the gas-phase ion-pair formation e⁻ + Ir(C5Me5)(C2H4)2 → Ir(C2H4)2⁻ + C5Me5⁺ + e⁻ was studied in B2GP-PLYP-D3(BJ)//ωB97X-D3(BJ) (remark: not checked against measurements), where its thermochemical threshold E_th(0 K) equals 10.07 eV. Within CCSD(T)//ωB97X-D3(BJ), F⁻ production by DEA to gas-phase CHF₂CF₂ with CHF₂CF as the neutral fragment (parent molecule: 1,1,2,2-tetrafluoroethyl radical) (remark: not checked against measurements) is found to have a thermochemical threshold E_th(0 K) of 1.35 eV. Within CCSD(T)//ωB97X-D3(BJ), the gas-phase dissociative electron attachment e⁻ + Si(vinyl)F3 → SiF3⁻ + C2H3 (remark: not checked against measurements) is found to have a thermochemical threshold E_th(0 K) of 2.26 eV. Within B2GP-PLYP-D3(BJ)//ωB97X-D3(BJ), the gas-phase dissociative electron attachment e⁻ + iPrCpH → C7H9⁻ (SMILES C[CH]C1=CC=CC1) + CH3 (parent molecule: 1-isopropylcyclopentadiene) (remark: not checked against measurements) is found to have a thermochemical threshold E_th(0 K) of 2.30 eV. Within r2SCAN-D4//ωB97X-D3(BJ), the gas-phase dissociative ionization e⁻ + InHMeCl → InMeCl + H⁺ + 2 e⁻ (remark: not checked against measurements) is found to have a thermochemical threshold E_th(0 K) of 16.36 eV. dissociative electron attachment to gas-phase C₂HF yielding C₂F⁻ + H (parent molecule: fluoroacetylene) was studied in r2SCAN-D4//ωB97X-D3(BJ) (remark: not checked against measurements), where its thermochemical threshold E_th(0 K) equals 2.51 eV. dissociative ionization of gaseous Fe(PF₃)₃ to Fe(PF₃)₂⁺ + PF₃ + 2e⁻ by electron impact was studied in ωB97M-V//ωB97X-D3(BJ) (remark: not checked against measurements), where its thermochemical threshold E_th(0 K) equals 7.60 eV. the gas-phase ion-pair formation e⁻ + ZrCp(NH2) → Zr(NH2)⁺ + Cp⁻ + e⁻ was studied in B2GP-PLYP-D3(BJ)//ωB97X-D3(BJ) (remark: not checked against measurements), where its thermochemical threshold E_th(0 K) equals 8.86 eV. the gas-phase dissociative ionization e⁻ + Hdmap → CH3CH(CH2)OH⁺ (rearranged) + NMe2 + 2 e⁻ (parent molecule: 1-dimethylamino-2-propanol) was studied in B2GP-PLYP-D3(BJ)//ωB97X-D3(BJ) (remark: this method's mean absolute error is over its lab check's limit), where its thermochemical threshold E_th(0 K) equals 9.10 eV. the ionizing collision of an electron with a free TeO₃ molecule producing TeO₂ + O⁺ + 2e was studied in B2GP-PLYP-D3(BJ)//ωB97X-D3(BJ) (remark: not checked against measurements), where its thermochemical threshold E_th(0 K) equals 15.37 eV. Within PBE0-D3(BJ)//ωB97X-D3(BJ), the ionizing collision of an electron with a free WOCl₄(AsH₃) molecule producing WOCl₃(AsH₃) + Cl⁺ + 2e (remark: not checked against measurements) is found to have a thermochemical threshold E_th(0 K) of 15.55 eV. Within ωB97M-V//ωB97X-D3(BJ), the gas-phase dissociative ionization e⁻ + GeHMe2 → GeMe2⁺ + H + 2 e⁻ (remark: not checked against measurements) is found to have a thermochemical threshold E_th(0 K) of 10.06 eV. Within ωB97M-V//ωB97X-D3(BJ), the F⁺ + Cl + 2e⁻ channel in the electron ionization of gas-phase ClF (remark: not checked against measurements) is found to have a thermochemical threshold E_th(0 K) of 20.07 eV. dissociative ionization of gaseous Ir(CO)₂(NO) to Ir(CO)(NO)⁺ + CO + 2e⁻ by electron impact was studied in CCSD(T)//ωB97X-D3(BJ) (remark: not checked against measurements; some of this molecule's thresholds have a large triples correction; spin-contaminated), where its thermochemical threshold E_th(0 K) equals 10.24 eV. Within B2GP-PLYP-D3(BJ)//ωB97X-D3(BJ), the gas-phase ion-pair formation e⁻ + IrBr4 → IrBr3⁺ + Br⁻ + e⁻ (remark: not checked against measurements; a ground state's spin is unsure) is found to have a thermochemical threshold E_th(0 K) of 7.70 eV. the polar dissociation of an isolated SiCl₂(CO) molecule to SiCl(CO)⁺ and Cl⁻ by electron impact was studied in B2GP-PLYP-D3(BJ)//ωB97X-D3(BJ) (remark: not checked against measurements), where its thermochemical threshold E_th(0 K) equals 7.71 eV.